{"formula": "Si₄O₅N₂ film on the Si(001) substrate", "case": "added P atom (bonded to 3 Si at 2.24 to 2.30 Å; 0.9 Å into the Si from the interface) at a Si dangling bond (backed by three Si, a model of the Pb1 centre) with P in place of the Si (charge 0; 0.9 Å into the Si from the interface) in a stack", "xc": "PBEsol ΔSCF on HSE06 geometries", "remark": "atoms' shifts narrowly missed their lab check; one small model of the interface", "core-level P 2p3/2 binding energy (from the valence band maximum of Si, calibrated to one measured line) [eV]": 128.76}
{"formula": "In-Zn-O in the amorphous phase (In:Zn at. ratio 5:1)", "case": "O atom (bonded to 3 In and 1 Zn; 2.85 Å from the defect) at an O vacancy holding one H (charge -1; as H on metal; the missing O was bonded to 4 In; nearest metals In at 1.9 Å, In at 2.0 Å, In at 2.3 Å, In at 2.9 Å and Zn at 3.7 Å)", "xc": "r²SCAN", "remark": "not checked against measurements; a learned potential made the glass; it may ionize in a larger cell; metals trap two of the electrons, and in HSE06 such forms are almost never as stable as charge +1; without the cell's charged background, about 0.2 eV higher per unit of positive charge; with the core hole its sign may differ", "initial-state O 1s binding-energy shift (relative to its element's mean in the defect-free film) [eV]": 0.04, "initial-state O 1s binding-energy shift (relative to the same atom without the defect) [eV]": 0.17}
{"formula": "slab model of the monoclinic Hf₀.₅Zr₀.₅O₂ (011) surface (P21/c, free-standing, 8 cation layers)", "case": "alternating Hf/Zr layers, 1 substitution(s) of 2 Cl for one O per 38 Å² cell on each side", "xc": "r2SCAN+rVV10", "remark": "not checked against measurements", "effective coordination number in cation layer 7 (counted from the face with the higher vacuum level)": 6.5, "effective coordination number in cation layer 8 (counted from the face with the higher vacuum level)": 5.8}
{"formula": "zinc-blende gallium arsenide", "case": "point defect Sb_Ga, total magnetic moment 1 μB for q = +1 and 0 μB for q = 0", "xc": "DD-r2SCAN", "remark": "such barriers missed their lab check, and real ones can be far lower", "classical capture barrier from the configuration-coordinate curves (electron capture at charge +1) [eV]": 0.03, "Marcus capture barrier (electron capture at charge +1) [eV]": 0.02, "classical capture barrier from the configuration-coordinate curves (hole capture at charge 0) [eV]": 1.57, "Marcus capture barrier (hole capture at charge 0) [eV]": 1.72}